ZrWC2 (space group P-6m2), (11-20) surface, 4.6 Å film
functional: AM05
remark: doubtful: it includes the strain energy of another functional's geometry
surface energy σ: 2.84 J/m^2

(11-20)-oriented AlSrGe surface (space group P-6m2, No. 187), 6.5 Å thin film
functional: GGA-PBE
surface energy σ: 0.79 J/m^2

ZrGeO4 (space group Cmmm), (010) surface, 10.0 Å film
functional: rigid-ion Morse (force field)
surface energy σ: 2.19 J/m^2

(010)-oriented NiCoGe2 surface (space group Pmc2_1, No. 26), 11.9 Å thin film
functional: GGA-PBE
surface energy σ: 1.78 J/m^2

(11-20)-oriented ordered AlP0.5As0.5 surface (space group R3m, No. 160), 5.9 Å thin film
functional: r2SCAN+D4
remark: doubtful: it includes the strain energy of another functional's geometry
surface energy σ: 1.11 J/m^2

(101)-oriented Co2SrAs2 surface (space group I4/mmm, No. 139), 11.1 Å thin film
functional: MACE-MPA-0 (machine-learned potential)
surface energy σ: 0.94 J/m^2

(100)-oriented CuCo surface (space group C2/m, No. 12), 12.1 Å thin film
functional: AM05
remark: doubtful: it includes the strain energy of another functional's geometry
surface energy σ: 2.41 J/m^2

(100)-oriented strontium pernitride surface (space group I4/mmm, No. 139), 13.5 Å thin film
functional: PET-OMAD-S (machine-learned potential)
surface energy σ: 0.57 J/m^2

4H-Ag (space group P63/mmc), (0001) surface, 11.7 Å film
functional: PBE+D3(BJ)
remark: doubtful: it includes the strain energy of another functional's geometry
surface energy σ: 1.36 J/m^2
lab value: Ag (Fm-3m): mean surface energy = 1.14 J/m² (crystal-vapor)

(110)-oriented Pt3Cs2S2Se2 surface (space group Fmm2, No. 42), 11.2 Å thin film
functional: GGA-PBEsol
surface energy σ: 0.82 J/m^2

LaPd2As2 (space group I4/mmm), (100) surface, 8.7 Å film
functional: r²SCAN
remark: doubtful: it includes the strain energy of another functional's geometry
surface energy σ: 1.14 J/m^2

(001)-oriented Zr2N surface (space group P4_2/mnm, No. 136), 4.9 Å thin film
functional: GGA-PBEsol
surface energy σ: 2.38 J/m^2

(100)-oriented orthorhombic zinc germanium dinitride surface, 10.9 Å thin film
functional: GGA-PBEsol
surface energy σ: 1.76 J/m^2

(10-11)-oriented Ni2Pt surface (space group P-3m1, No. 164), 8.5 Å thin film
functional: SevenNet-l3i5 (machine-learned potential)
surface energy σ: 2.09 J/m^2

(100)-oriented β-bismuth(III) fluoride surface, 9.8 Å thin film
functional: WC
remark: doubtful: it includes the strain energy of another functional's geometry
surface energy σ: 0.81 J/m^2

(001)-oriented Al9Ir2 surface (space group P2_1/c, No. 14), 8.7 Å thin film
functional: RPBE
remark: doubtful: it includes the strain energy of another functional's geometry
surface energy σ: 1.50 J/m^2

(010)-oriented TiSi2-type titanium digermanide surface, 4.3 Å thin film
functional: GGA-PBEsol
surface energy σ: 1.66 J/m^2

(11-20)-oriented BiNaSSe surface (space group R3m, No. 160), 4.1 Å thin film
functional: GGA-PBEsol
surface energy σ: 0.32 J/m^2

(100)-oriented NbTiO4 surface (space group Cmmm, No. 65), 6.6 Å thin film
functional: GGA-PBEsol
surface energy σ: 0.63 J/m^2

YScN2 (space group P4/nmm), (100) surface, 10.1 Å film
functional: GGA-PBE
surface energy σ: 2.10 J/m^2

(0001)-oriented corundum-type diindium trioxide surface (space group R-3c, No. 167), 7.4 Å thin film
functional: CHGNet 0.3.0 (machine-learned potential)
surface energy σ: 0.75 J/m^2

(100)-oriented ordered Hf0.5Zr0.5O2 surface (space group P2_1, No. 4), 5.0 Å thin film
functional: GGA-PBEsol
surface energy σ: 1.70 J/m^2

(100)-oriented ordered In0.2Al0.8Sb surface (space group Imm2, No. 44), 6.7 Å thin film
functional: PET-OMat-S (machine-learned potential)
surface energy σ: 0.50 J/m^2

(311)-oriented CdLi surface (space group Fd-3m, No. 227), 7.8 Å thin film
functional: DFT-LDA
surface energy σ: 0.95 J/m^2

CdHg4S5 (space group I-4m2), (100) surface, 4.2 Å film
functional: MACE-MPA-0 (machine-learned potential)
surface energy σ: 0.14 J/m^2

(11-20)-oriented ordered Ba0.5Ca0.5Ga2P2 surface (space group P-3m1, No. 164), 5.9 Å thin film
functional: r²SCAN
remark: doubtful: it includes the strain energy of another functional's geometry
surface energy σ: 0.88 J/m^2

BiAs (space group R3m), (11-20) surface, 8.4 Å film
functional: GGA-PBE
remark: doubtful: it includes the strain energy of another functional's geometry
surface energy σ: 0.31 J/m^2

(11-20)-oriented CdPb4STe4 surface (space group R3m, No. 160), 6.6 Å thin film
functional: PET-OMat-S (machine-learned potential)
surface energy σ: 0.32 J/m^2

(010)-oriented FeCo surface (space group Cmmm, No. 65), 4.0 Å thin film
functional: GGA-PBEsol
surface energy σ: 2.57 J/m^2

(11-20)-oriented ordered Mg0.25Cd0.75Te surface (space group R3m, No. 160), 9.2 Å thin film
functional: PET-OMat-S (machine-learned potential)
surface energy σ: 0.21 J/m^2

(001)-oriented ordered Sn0.5Ge0.5O2 surface (space group P-42_1m, No. 113), 6.1 Å thin film
functional: rigid-ion Morse (force field)
surface energy σ: 1.75 J/m^2

(110)-oriented CuNiCoIr surface (space group Pmm2, No. 25), 4.2 Å thin film
functional: PET-OMat-S (machine-learned potential)
surface energy σ: 1.92 J/m^2